We ran GFN1-xTB (tight binding) on a Nb_Mo^0 center in trigonal NbMoS2Se2 in P3m1 (24-site supercell) and found that its density of states within about 0.4 eV of the Fermi level is 0.733 states/eV per atom.

When a Ga_Sb center in cuprostibite (Cu2Sb) (site fraction 1/8) is calculated with AM05, the density of states within about 0.4 eV of the Fermi level is 0.318 states/eV per atom.

As measured, RuSrO3 (perovskite, Pnma) has an ordered moment of 1.4 μB (for Ru, neutron diffraction). When tetragonal RuSrO3 in I4/mcm is calculated with r²SCAN, the density of states within about 0.4 eV of the Fermi level is 0.281 states/eV per atom, the spin polarisation near the Fermi level is -75.36 % and the largest spin moment on one atom is 1.114 μB.

When an Au_Ta center in α-Ta (site fraction 1/32) is calculated with GGA-PBE, the density of states within about 0.4 eV of the Fermi level is 1.176 states/eV per atom.

When tetragonal Ni3Co3Fe2 in P4mm is calculated with GGA-PBEsol, the density of states within about 0.4 eV of the Fermi level is 0.931 states/eV per atom, the spin polarisation near the Fermi level is -42.98 % and the largest spin moment on one atom is 2.676 μB.

We ran GGA-PBEsol on Ta substituting for Ti in CrTiN2 in R-3m (1 in 7) and found that its density of states within about 0.4 eV of the Fermi level is 0.392 states/eV per atom, its spin polarisation near the Fermi level is -17.74 %, its net spin moment of the cell is 13.46 μB and its largest spin moment on one atom is 1.835 μB.

When Si4GeC3 in P-43m is calculated with revTPSS (remark: doubtful), the density of states within about 0.4 eV of the Fermi level is 0.106 states/eV per atom.

When a Sb_Mo center in tetragonal MoSiC2 in P-4m2 (site fraction 1/8) is calculated with r²SCAN, the density of states within about 0.4 eV of the Fermi level is 0.573 states/eV per atom.

When orthorhombic TiHfGe2Si2 in F222 is calculated with r²SCAN, the density of states within about 0.4 eV of the Fermi level is 0.324 states/eV per atom.

We ran revTPSS on orthorhombic Al5W3 in Pmmm and found that its density of states within about 0.4 eV of the Fermi level is 0.522 states/eV per atom.

We ran GGA-PBE on a Ga_Pt center in rhombohedral PtTe in R-3m (site fraction 1/14) and found that its density of states within about 0.4 eV of the Fermi level is 0.465 states/eV per atom.

We ran GGA-PBE on monoclinic PtTi3Si4 in Pm and found that its density of states within about 0.4 eV of the Fermi level is 0.596 states/eV per atom.

We ran GGA-PBEsol on a Co_Ni center in tetragonal NiPtFe2 in P4/mmm (Co doping level: 12.5%) and found that its density of states within about 0.4 eV of the Fermi level is 0.793 states/eV per atom, its spin polarisation near the Fermi level is -33.54 %, its net spin moment of the cell is 52.96 μB and its largest spin moment on one atom is 2.780 μB.

We ran vdW-DF-cx on Ta3W3C5 in Cm and found that its density of states within about 0.4 eV of the Fermi level is 0.387 states/eV per atom.

When a neutral Sc vacancy (site 2 of 3) in Sc5N4P in R-3m (30-atom cell) is calculated with r²SCAN, the density of states within about 0.4 eV of the Fermi level is 0.093 states/eV per atom.

We ran PW91 on a Cd_Al center in orthorhombic AlGaTi2 in Pmmm (Cd doping level: 25%) and found that its density of states within about 0.4 eV of the Fermi level is 0.840 states/eV per atom.

When a freestanding sheet of NbTaS2Se2 is calculated with GGA-PBE, the density of states within about 0.4 eV of the Fermi level is 0.494 states/eV per atom.

We ran WC on tetragonal RuO2 in I41/amd and found that its density of states within about 0.4 eV of the Fermi level is 0.669 states/eV per atom.

When O substituting for C in Nb2CSn MAX phase in P63/mmc (12.5% O) is calculated with GGA-PBEsol, the density of states within about 0.4 eV of the Fermi level is 0.504 states/eV per atom.

When a V_C^0 center (site 4 of 5) in monoclinic WTa3HfC5 in Cm (30-site supercell) is calculated with LAK, the density of states within about 0.4 eV of the Fermi level is 0.290 states/eV per atom.

We ran GGA-PBEsol on AgAuCd2Sb2 in P-4m2 (remark: doubtful) and found that its density of states within about 0.4 eV of the Fermi level is 0.348 states/eV per atom.

We ran DFT-LDA on Hf2NbWO8 in P1 (remark: doubtful: the average over energy may be far from the value at the Fermi level itself, and can even change the other way) and found that its density of states within about 0.4 eV of the Fermi level is 0.373 states/eV per atom.

When rock-salt GeTe is calculated with r²SCAN, the density of states within about 0.4 eV of the Fermi level is 0.155 states/eV per atom.

We ran TPSS on a Sn_Si^0 center (next to 4 Sn) in trigonal SnGeSi in P3m1 (24-site supercell) and found that its density of states within about 0.4 eV of the Fermi level is 0.060 states/eV per atom.

We ran GGA-PBEsol on a vanadium substitutional on Cr in orthorhombic WCrCN in Pmm2 (V doping level: 25%) and found that its density of states within about 0.4 eV of the Fermi level is 0.350 states/eV per atom.

We ran GGA-PBEsol on a neutral Au-on-Sn antisite (next to 3 Au and 3 Cu) in AuCuSn2 in P-6m2 (32-atom cell) and found that its density of states within about 0.4 eV of the Fermi level is 0.342 states/eV per atom.

When a V_Nb^0 center (3-fold site) in trigonal AlNbTi2C2 in P3m1 (48-site supercell) is calculated with optB88-vdW (remark: doubtful: the average over energy may be far from the value at the Fermi level itself, and can even change the other way), the density of states within about 0.4 eV of the Fermi level is 0.382 states/eV per atom.

When hexagonal NbWS2Se2 in P-6m2 is calculated with vdW-DF-C09 (remark: doubtful), the density of states within about 0.4 eV of the Fermi level is 0.400 states/eV per atom.

When a Sn_Ga center in full-Heusler Ga2IrLi (site fraction 1/16) is calculated with SCAN, the density of states within about 0.4 eV of the Fermi level is 0.365 states/eV per atom.

When a B_N center (site 2 of 2) in β-Nb2N (B doping level: 16.7%) is calculated with GGA-PBEsol, the density of states within about 0.4 eV of the Fermi level is 0.402 states/eV per atom.

We ran GGA-PBE on an Al_Si center in cubic PdPtSi in F-43m (site fraction 1/8) and found that its density of states within about 0.4 eV of the Fermi level is 0.372 states/eV per atom.

When a Pb_Nb center (3-fold site) in trigonal NbTa2N3 in P3 (site fraction 1/6) is calculated with GGA-PBEsol, the density of states within about 0.4 eV of the Fermi level is 0.153 states/eV per atom.